* RuSi (space group P4/nmm): DFT (LDA) density of states within about 0.4 eV of the Fermi level 0.543 states/eV per atom
* In3Ga3SSe5 (space group Cm), +1.5% (001) biaxial strain: rVV10 (remark: without LO-TO splitting) highest zone-center phonon frequency 290 cm-1
* LiMg2AlO4 (space group I-42m): MACE-MPA-0 (machine-learned potential) volume 11.4 Å³/atom
* FeSi-type PdAl, +2% (001) biaxial strain: hybrid DFT (HSE06) theoretical band gap 0.00 eV